Computed values

CrCu$_{2}$GaO$_{4}$ (P-3m1, #164), parallel (FM) spin order
functional: r2SCANh
largest on-site spin moment: 2.903 μB

Ge$_{3}$Pd$_{4}$Sr$_{2}$Zn (P-4m2, #115), constrained to the Sr$_{2}$Pd$_{4}$ZnSi$_{3}$ lattice
functional: SevenNet-0 (machine-learned potential)
polycrystalline shear modulus in the Voigt-Reuss-Hill approximation: 15.14 GPa
Hill-averaged Young's modulus: 43.39 GPa
elastic stiffness coefficient c$_{11}$: 128.9 GPa
elastic stiffness coefficient c$_{12}$: 81.41 GPa
elastic stiffness coefficient c$_{13}$: 111.9 GPa
elastic stiffness coefficient c$_{33}$: 143.1 GPa